| crystal | system | method | remark | formation energy with μ_K set to the energy of an isolated K atom [eV] |
|---|---|---|---|---|
| an extra K atom in amorphous SrTiO3 | charge +1, Fermi level at mid-gap, mean over cells' lowest sites | DD-PBE0 on r2SCAN geometries | not checked against measurements; a learned potential made the glass | -2.45 |